DFT results

HSE predicts that Nb on B's site in Al7BN8 [Cm] (an ordered alloy) has a closest niobium–nitrogen distance, charge state -1 of 2.16 Å and an off-centre displacement of the Nb atom at charge -1 of 0.32 Å.